Computed values

compound	symmetry	case	theory	remark	result	measured
Cd4Hg3SeTe6	P1	neutral Te-site vacancy (site 1 of 6), 28-atom cell, chemical potentials of the pure elements	N12	doubtful: it includes the strain energy of another functional's geometry	defect formation enthalpy ΔHf 1.60 eV	-
Ti5Mn4Cu(110) surface	P4/mmm	d_slab = 8.4 Å	r2SCAN meta-GGA	doubtful	γ_surf 1.90 J/m²	-
RhPt2Ga2	P-3m1	(11-20) surface, 8.2 Å film	HSE06 hybrid DFT	-	calculated band gap Eg 0.00 eV	-
TiAl5	C2/m	Ga substituting for Al (site 1 of 3), 1 out of 30	r2SCAN+SOC	doubtful: it includes the strain energy of another functional's geometry	substitution energy 0.16 eV	-
LaIrIn4	Pmma	neutral La-site vacancy, 24-atom cell, chemical potentials of the pure elements	optB88-vdW	doubtful: it includes the strain energy of another functional's geometry	defect formation enthalpy ΔHf 2.39 eV	-
Nb3B4	Immm	-	r2SCAN+SOC	-	calculated band gap Eg 0.00 eV	band gap = 0 eV (metallic, no gap)
kesterite copper zinc germanium sulfide	I-4	Ni substituting for Cu (site 2 of 2), 12.5% Ni substitution	r2SCAN+rVV10	-	M_tot per cell 1 μB; maximum local spin moment 0.882 μB	-
LaRuSi2(010) surface	P21/m	d_slab = 6.1 Å	HISS+SOC	-	calculated band gap Eg 0.00 eV	-
V3Ni4Si4	Immm	neutral vanadium-site vacancy (6-fold site), supercell size: 33 atoms	r2SCAN meta-GGA	doubtful	M_tot per cell 8.873 μB	-
Ru3NiAl4	Pmmm	-	MGGAC	-	electronic density of states near the Fermi level (within about 0.4 eV) 0.471 states/eV per atom	-
VPd2Au2	I4/mmm	neutral vanadium on the Au site, supercell size: 25 atoms	r2SCAN meta-GGA	-	average outward displacement of the defect's nearest neighbors -0.043 angstrom; largest displacement of a host atom 0.054 angstrom	-
Co4Ni2Al9	R3	-	PET-OMat-S (machine-learned potential)	-	incompressibility 134 GPa	-